Simulation summary

We ran DFT-r2SCAN on PrRe4Si2(010) surface (Cmmm) and found that its work function is 2.15 eV.
When Li8Cr3Si6F6(110) surface (I4/mmm) is calculated with DFT-r2SCAN, the work function is 3.12 eV.
We ran DFT-r2SCAN on Li2Ga(100) surface (Cmcm) and found that its work function is 2.59 eV.
When the (10-10) surface of MoTc2C2 (P63/mmc) is calculated with DFT-r2SCAN, the work function is 4.78 eV.
We ran DFT-r2SCAN on Fe2NiBe2Ga(103) surface (P4/mmm) and found that its work function is 4.89 eV.
We ran DFT-r2SCAN on ScRh2In(116) surface (I4/mmm) and found that its work function is 3.98 eV.
When Hf5MoN6(131) surface (C2/m) is calculated with DFT-r2SCAN, the work function is 2.30 eV.
When C40 TaSi2(11-22) surface is calculated with r2SCAN+rVV10, the work function is 4.62 eV. Experimentally, TaSi2 (P6222) has a work function of 4.71 eV (298 K).
We ran DFT-r2SCAN on the (10-11) surface of PdBi (P63/mmc) and found that its work function is 4.40 eV.
We ran DFT-r2SCAN on Mn2FeC(100) surface (P2_1/c) and found that its work function is 3.63 eV.
We ran DFT-r2SCAN on CuAl2-type Mo2B(001) surface and found that its work function is 4.97 eV.
When the (01-12) surface of Sc3ON (R-3) is calculated with DFT-r2SCAN, the work function is 2.92 eV.
We ran DFT-r2SCAN on SmNiB4(111) surface (Cmmm) (ISPIN = 1) and found that its work function is 3.78 eV.
When Na4Pd2O(041) surface (C2/c) is calculated with DFT-PBEsol, the work function is 2.37 eV.
We ran DFT-r2SCAN on DyTaN2(110) surface (Pnma) and found that its work function is 3.17 eV.
We ran DFT-r2SCAN on K2F(0001) surface (P-3m1) and found that its work function is 3.06 eV.
We ran r2SCAN+D4 on SiS(101) surface (Pnma) and found that its work function is 5.28 eV.
When the (110) surface of Li2MgGe3 (Cmcm) is calculated with r2SCAN+rVV10, the work function is 3.24 eV.
We ran DFT-r2SCAN on D022-TiGa3(110) surface (I4/mmm) and found that its work function is 4.23 eV.
We ran DFT-r2SCAN on a (10-17) slab of ilmenite (FeTiO3) and found that its work function is 4.37 eV.
We ran DFT-PBEsol on the (001) surface of Zr2MoN2 (P4/nmm) and found that its work function is 1.80 eV.
We ran DFT-r2SCAN on Mg2Au(100) surface (P4/nmm) and found that its work function is 3.59 eV.
We ran DFT-r2SCAN on In3Se2S2(201) surface (C2/m) and found that its work function is 4.14 eV.
We ran DFT-r2SCAN on the (100) surface of Sc2Zr (Cmcm) and found that its work function is 3.07 eV.
When CaRhIn2(112) surface (Cmcm) is calculated with DFT-r2SCAN, the work function is 3.83 eV.
We ran DFT-r2SCAN on BeGeP2(101) surface (Pmma) and found that its work function is 4.94 eV.
When ZrNb3(210) surface (Fm-3m) is calculated with DFT-r2SCAN, the work function is 3.79 eV.
We ran DFT-r2SCAN on Zr3C2N(01-13) surface (P-3m1) and found that its work function is 3.30 eV.
When TaNiB2(001) surface (Pnma) (ISPIN = 1) is calculated with DFT-PBEsol, the work function is 4.53 eV.
When CaRuIr(110) surface (Imma) is calculated with DFT-r2SCAN, the work function is 3.66 eV.
We ran DFT-r2SCAN on TaMo2(11-20) surface (P-3m1) and found that its work function is 4.56 eV.
When LiAl3(213) surface (I4/mmm) is calculated with DFT-r2SCAN, the work function is 3.77 eV.